First-principles data

LiHB2O4 (Pc, No. 7)
functional: PBE
theoretical energy band gap: 6.5 eV

Ca2PbCl6 (P-6, No. 174)
functional: r2SCAN+rVV10
theoretical energy band gap: 4.2 eV

Sb2OS2 (Pnma, No. 62)
functional: r2SCAN+D4
theoretical energy band gap: 1.9 eV

Zr2Re3Fe (R-3m, No. 166)
functional: r2SCAN
theoretical energy band gap: 0.0 eV